When the (01-12) surface of AlTi6O3 (P-3m1) is calculated with r2SCAN meta-GGA, the surface formation energy is 1.69 J/m². When Y7Sc4AlN12 (Cm, monoclinic) is calculated with r²SCANh, the mass density is 5.23 g/cm3 and the E_compound − E_competing phases is 140 meV/atom.